First-principles data

| compound | space group | system | method | remark | surface energy γ [J m⁻²] |
|---|---|---|---|---|---|
| KSr2RuO5 (010) | Immm | 6.1 Å film | DFT-PBEsol | not the ground state | 0.88 |